DFT results

- 400 nm thick Ga₁₉In₁₇N₃₆ with a doping level of 1E17/cm³ and containing Hg-S centers: VASP (PBE+U) photovoltaic conversion efficiency 18.3 %